Computed values

* LaZn₉Al₂ intermetallic (I4₁/amd, no. 141): DFT-r2SCAN formation energy -0.23 eV per atom
* thallium mercury chromium fluoride (TlHgCrF₆) (P312, no. 149): r2SCAN+U formation energy -2.33 eV per atom
* lead vanadium fluoride (PbVF₇) (P-1, no. 2): r2SCAN+rVV10 formation energy -2.89 eV per atom
* BaGeP (Pmma): r2SCAN+rVV10 formation energy -0.77 eV per atom
* calcium zinc silicide (Ca₃Zn₄Si₂) (C2/m, no. 12): DFT-r2SCAN formation energy -0.43 eV per atom
* C₂₄H₃₄N₂O₂Si₂ (P-1, no. 2): r2SCAN+rVV10 formation energy -0.19 eV per atom
* SrMgAu2 (R-3m): DFT-r2SCAN formation energy -0.71 eV per atom
* Ca3Au4Ga4 (Immm): DFT-r2SCAN formation energy -0.65 eV per atom
* CsAsH (C2/m): r2SCAN+rVV10 formation energy -0.43 eV per atom
* iron fluoride (FeF₂) (Pbca, no. 61): r2SCAN+U formation energy -2.51 eV per atom; vs experiment: FeF2 (P42/mnm): formation enthalpy -711.3 kJ/mol (298 K)
* barium tin telluride (Ba₃SnTe₄) (P4/mmm, no. 123): r2SCAN+rVV10 formation energy -1.60 eV per atom
* La₂Ni₂Ga₃Sn intermetallic (Cmmm, no. 65): DFT-r2SCAN formation energy -0.65 eV per atom
* RbPt(SO₄)₂ (P-1, no. 2): DFT-r2SCAN formation energy -1.34 eV per atom
* SrAg₄Ga intermetallic (Cmmm, no. 65): DFT-r2SCAN formation energy -0.22 eV per atom
* ZrNiCu₄ intermetallic (F-43m, no. 216): DFT-r2SCAN formation energy -0.16 eV per atom
* AcIClF (R3m, no. 160): r2SCAN+rVV10 formation energy -3.14 eV per atom
* Ra₂AtBrF₂ (P4mm, no. 99): r2SCAN+rVV10 formation energy -3.20 eV per atom
* barium rhodium platinum boride (Ba₃Rh₆PtB₂) (R-3m, no. 166): DFT-r2SCAN formation energy -0.46 eV per atom
* calcium silver plutonium oxide (Ca₂AgPuO₆) (C2/m, no. 12): DFT-r2SCAN formation energy -2.46 eV per atom
* indium bismuth arsenide (In₂BiAs) (I-42d, no. 122): r2SCAN+rVV10 formation energy -0.18 eV per atom
* niobium germanide (NbGe₂) (P6₂22, no. 180): DFT-r2SCAN formation energy -0.33 eV per atom; vs experiment: formation enthalpy -87.1 kJ/mol (hexagonal, 298 K, derived from disproportionation temperature and thermodynamic data)
* Hf₄CrZn₃ intermetallic (P4/mmm, no. 123): DFT-r2SCAN formation energy -0.15 eV per atom
* CrP₂O₇ (P2₁, no. 4): r2SCAN+U formation energy -2.30 eV per atom
* Ti₄Pt₂Cu₃ intermetallic (P-3m1, no. 164): DFT-r2SCAN formation energy -0.46 eV per atom